| Formula | Symmetry | System | Method | Remark | Result |
|---|---|---|---|---|---|
| an isolated pair of neutral Be and Y atoms | - | lowest electronic state found, spin-unrestricted | scalar-relativistic CCSD(T) | unlike r2SCAN's | N<sub>α</sub> − N<sub>β</sub> at R = 0.2 Å 1; N<sub>α</sub> − N<sub>β</sub> at R = 0.25 Å 1 |
| monoclinic HfO<sub>2</sub> | P2<sub>1</sub>/c | S on the O site, O site (3 × Hf, 2.04–2.14 Å), q = +2 | r2SCAN meta-GGA | - | QTAIM charge of a single O atom 2.1 Å away from the defect centre -1.18 e; 2-atom average of the Hf net atomic charge (Bader) at 2.3 Å from the defect center 2.56 e; q<sub>Bader</sub>(O) for one atom 2.7 Å from the defect center (lower of 2 distinct values at this distance) -1.36 e; net Bader charge of one oxygen atom located 2.7 Å from the center of the defect, for the higher-valued of 2 kinds of site there -1.27 e; QTAIM charge of a single Hf atom 2.8 Å away from the defect centre 2.62 e; 3-atom average of the O net atomic charge (Bader) at 2.8 Å from the defect center -1.32 e |
| reaction HN(CH3)2* → N(CH3)2* + H* on Si-terminated ZrSi2(021) (axes c < a < b) | - | - | optB88-vdW//rev-vdW-DF2 | the same calculation in rev-vdW-DF2 missed its lab check | activation barrier relative to the adsorbed reactant 0.78 eV; apparent activation barrier, referenced to the gas-phase reactant -0.27 eV |
| SiI<sub>2</sub> on Ni/Si-terminated NiSi(111) | - | - | r2SCAN+rVV10//rev-vdW-DF2 | the same calculation in rev-vdW-DF2 missed its lab check; the surface itself rearranges; a bond is so stretched that an adsorbate may be little more than its pieces; some starts fell apart, so it may be short-lived | binding energy to the surface (negative if bound) -3.34 eV; formation energy taking HI(g), SiH<sub>4</sub>(g) and H<sub>2</sub>(g) as reference states -3.15 eV |